Calculated properties

1. orthorhombic dibismuth triselenide: AMSET (on r2SCAN's bands) electron mobility in the photodiode 30.0 cm² V⁻¹ s⁻¹, photodiode hole mobility μ<sub>h</sub> 10.3 cm² V⁻¹ s⁻¹
2. BeZn<sub>3</sub>S<sub>4</sub> (R3m): AMSET (on r2SCAN's bands) electron mobility in the photodiode 271.1 cm² V⁻¹ s⁻¹, photodiode hole mobility μ<sub>h</sub> 34.1 cm² V⁻¹ s⁻¹
3. GaSb<sub>3</sub>Se<sub>6</sub> (P2<sub>1</sub>/m): AMSET (on HSE06's bands) electron mobility in the photodiode 69.5 cm² V⁻¹ s⁻¹, photodiode hole mobility μ<sub>h</sub> 22.2 cm² V⁻¹ s⁻¹
4. TiCuAgTe<sub>3</sub> (C2/m): AMSET (on r2SCAN's bands) electron mobility in the photodiode 80.3 cm² V⁻¹ s⁻¹, photodiode hole mobility μ<sub>h</sub> 241.6 cm² V⁻¹ s⁻¹
5. GaInAg<sub>2</sub>O<sub>4</sub> (C2/m), wavelength: 355, thickness: 2000, diameter: 80, bias: 5, gap: HSE06, bands: semilocal: AMSET (on r2SCAN's bands) electron mobility in the photodiode 246.3 cm² V⁻¹ s⁻¹, photodiode hole mobility μ<sub>h</sub> 23.9 cm² V⁻¹ s⁻¹
6. Ca2CeO4 (Pbam), wavelength: 266, thickness: 1200, diameter: 40, bias: 3, gap: HSE06, bands: semilocal, electron mobility: 0.98: a device simulation on DFT inputs (remark: with an input set by hand) electron mobility in the photodiode 1.0 cm² V⁻¹ s⁻¹
7. Ba3V2O8 (R-3m): AMSET (on r2SCAN's bands) electron mobility in the photodiode 1.2 cm² V⁻¹ s⁻¹, photodiode hole mobility μ<sub>h</sub> 0.6 cm² V⁻¹ s⁻¹
8. quartz-type boron arsenate (P3<sub>1</sub>21): AMSET (on r2SCAN's bands) electron mobility in the photodiode 85.1 cm² V⁻¹ s⁻¹, photodiode hole mobility μ<sub>h</sub> 7.1 cm² V⁻¹ s⁻¹
9. lithium orthoplumbate (Cmcm): AMSET (on r2SCAN's bands) electron mobility in the photodiode 77.0 cm² V⁻¹ s⁻¹, photodiode hole mobility μ<sub>h</sub> 3.7 cm² V⁻¹ s⁻¹
10. Ga<sub>2</sub>Ag<sub>2</sub>TeSe<sub>3</sub> (C2): AMSET (on HSE06's bands) electron mobility in the photodiode 660.5 cm² V⁻¹ s⁻¹, photodiode hole mobility μ<sub>h</sub> 88.8 cm² V⁻¹ s⁻¹
11. GaDy<sub>3</sub>S<sub>6</sub> (Cmc2<sub>1</sub>): AMSET (on r2SCAN's bands) electron mobility in the photodiode 21.4 cm² V⁻¹ s⁻¹, photodiode hole mobility μ<sub>h</sub> 28.2 cm² V⁻¹ s⁻¹
12. silicon(IV) selenide (I-42d): AMSET (on r2SCAN's bands) electron mobility in the photodiode 62.7 cm² V⁻¹ s⁻¹, photodiode hole mobility μ<sub>h</sub> 27.2 cm² V⁻¹ s⁻¹